RPBE predicts that an O₂Si≡Si• centre near the SiO2/Si(110) interface (1.4 Å into the amorphous SiO2 from interface 1, total charge 0, reaction: Si-H + HF → Si-F + H2) (remark: one path at one site in one model; not checked against measurements) has an energy of the initial state with respect to a lone neutral passivated site and a free HF molecule of 0.09 eV, a saddle-point energy measured from the neutral passivated site and a gas-phase HF molecule at infinite separation of 1.57 eV and a total-energy change from separated reactants to separated products of -1.18 eV.
HISS gives a Si dangling bond (backed by three Si, a centre of the Pb family) near the interface of Si2N2O on Si(001) (0.8 Å into the Si from interface 1, total charge 0, reaction: Si-H + HF → Si-F + H2) (remark: one path at one site in one model; an end point may not be fully relaxed; the path dips below its start; not checked against measurements) an energy of the initial state with respect to a lone neutral passivated site and a free HF molecule of 0.75 eV.